Calculated properties

r2SCAN gives CsPuO4 (space group P21/c) a c-axis electron effective mass of 2.3 m0 and an electron effective mass along the b axis of 2.5 m0. r2SCAN gives KTl2PaF8 (space group I-4m2) a conduction-band effective mass parallel to the ab plane of 44 m0.